Computed values

Q: What does LAK on r2SCAN geometries give for GaAlAs2 (P-4m2) with C on 3.12% of the Al sites (3.4×10²⁰ cm⁻³) (ordered alloy, periodic array of neutral dopants, at the undoped r2SCAN lattice, no spin-orbit coupling) (remark: not checked against measurements)?
A: The computed mean energy of the majority-spin impurity band in the gap (above the valence band edge) is 1.21 eV, the computed bottom of the majority-spin impurity band in the gap (above the valence band edge) is 0.86 eV, the computed top of the majority-spin impurity band in the gap (above the valence band edge) is 1.31 eV, the filling of the majority-spin impurity band in the gap is 92 %, the share on C of the majority-spin impurity band in the gap is 21 % and the share on C's neighbors of the majority-spin impurity band in the gap is 38 %.

Q: What does TASK on r2SCAN geometries give for cubic ZnS (F-43m) with In at 3.12% of the Zn positions and a dopant density of 8.0 × 10²⁰ /cm³ (periodic array of neutral dopants, at the undoped r2SCAN lattice, no spin-orbit coupling) (remark: not checked against measurements)?
A: The computed mean energy of the majority-spin impurity band in the gap (above the valence band edge) is 2.81 eV, the computed bottom of the majority-spin impurity band in the gap (above the valence band edge) is 2.66 eV, the computed top of the majority-spin impurity band in the gap (above the valence band edge) is 2.85 eV, the filling of the majority-spin impurity band in the gap is 100 %, the share on In of the majority-spin impurity band in the gap is 37 % and the share on In's neighbors of the majority-spin impurity band in the gap is 53 %.

Q: What does LAK on r2SCAN geometries give for α-Ga2O3 (R-3c) with Ce on 1.56% of the Ga sites (6.5×10²⁰ cm⁻³) (periodic array of neutral dopants, at the undoped r2SCAN lattice, no spin-orbit coupling) (remark: not checked against measurements; dopant states pin the Fermi level, so the carrier count is an estimate)?
A: The computed mean energy of the majority-spin impurity band in the gap (above the valence band edge) is 0.12 eV, the computed bottom of the majority-spin impurity band in the gap (above the valence band edge) is 0.10 eV, the computed top of the majority-spin impurity band in the gap (above the valence band edge) is 0.15 eV, the filling of the majority-spin impurity band in the gap is 100 %, the share on Ce of the majority-spin impurity band in the gap is 7 % and the share on Ce's neighbors of the majority-spin impurity band in the gap is 44 %.

Task: estimate the LAK on r2SCAN geometries result for 3C-SiC (F-43m) with Mn on 3.12% of the Si sites (1.5×10²¹ cm⁻³) (periodic array of neutral dopants, at the undoped r2SCAN lattice, no spin-orbit coupling) (remark: not checked against measurements).
Answer: computed mean energy of the majority-spin impurity band in the gap (above the valence band edge) 1.59 eV, computed bottom of the majority-spin impurity band in the gap (above the valence band edge) 1.39 eV, computed top of the majority-spin impurity band in the gap (above the valence band edge) 1.73 eV, filling of the majority-spin impurity band in the gap 33 %, share on Mn of the majority-spin impurity band in the gap 48 % and share on Mn's neighbors of the majority-spin impurity band in the gap 26 %

Task: estimate the LAK on r2SCAN geometries result for germanium (space group Fd-3m) substitutionally doped with manganese to 6.8×10²⁰ atoms/cm³ (1.56 atomic percent) (periodic array of neutral dopants, at the undoped r2SCAN lattice, no spin-orbit coupling, conduction band edge taken at L) (remark: not checked against measurements; its carriers are neither clearly free nor bound; the valence band edge is ill-defined).
Answer: computed mean energy of the majority-spin impurity band in the gap (above the valence band edge) 0.19 eV, computed bottom of the majority-spin impurity band in the gap (above the valence band edge) -0.04 eV, computed top of the majority-spin impurity band in the gap (above the valence band edge) 0.50 eV, filling of the majority-spin impurity band in the gap 4 %, share on Mn of the majority-spin impurity band in the gap 17 % and share on Mn's neighbors of the majority-spin impurity band in the gap 25 %

Task: estimate the LAK on r2SCAN+rVV10 geometries result for WS$_{2}$ (2H polytype, P63/mmc) containing 7.7×10²⁰ F atoms per cm³ on 2.08% of its S lattice sites (bulk layered crystal, periodic array of neutral dopants, at the undoped r2SCAN+rVV10 lattice, site symmetry m, no spin-orbit coupling) (remark: not checked against measurements; another form is close in energy, and other methods may prefer it).
Answer: computed mean energy of the majority-spin impurity band in the gap (above the valence band edge) 0.14 eV, computed bottom of the majority-spin impurity band in the gap (above the valence band edge) 0.09 eV, computed top of the majority-spin impurity band in the gap (above the valence band edge) 0.15 eV, filling of the majority-spin impurity band in the gap 100 %, share on F of the majority-spin impurity band in the gap 6 % and share on F's neighbors of the majority-spin impurity band in the gap 61 %

Q: What does TASK on r2SCAN geometries give for GaP (space group F-43m) doped with 3.9×10²⁰ cm⁻³ O occupying 1.56% of the P sublattice (periodic array of neutral dopants, at the undoped r2SCAN lattice, no spin-orbit coupling) (remark: not checked against measurements)?
A: The computed mean energy of the majority-spin impurity band in the gap (above the valence band edge) is 1.45 eV, the computed bottom of the majority-spin impurity band in the gap (above the valence band edge) is 1.04 eV, the computed top of the majority-spin impurity band in the gap (above the valence band edge) is 1.57 eV, the filling of the majority-spin impurity band in the gap is 95 %, the share on O of the majority-spin impurity band in the gap is 9 % and the share on O's neighbors of the majority-spin impurity band in the gap is 38 %.

Q: What does r2SCAN meta-GGA give for cubic BN (F-43m) with Cd on 1.56% of the B sites (1.3×10²¹ cm⁻³) (periodic array of neutral dopants, at the undoped r2SCAN lattice, no spin-orbit coupling) (remark: not checked against measurements; the valence band edge is ill-defined)?
A: The computed mean energy of the majority-spin impurity band in the gap (above the valence band edge) is 0.41 eV, the computed bottom of the majority-spin impurity band in the gap (above the valence band edge) is 0.31 eV, the computed top of the majority-spin impurity band in the gap (above the valence band edge) is 0.52 eV, the filling of the majority-spin impurity band in the gap is 100 %, the share on Cd of the majority-spin impurity band in the gap is 18 % and the share on Cd's neighbors of the majority-spin impurity band in the gap is 40 %.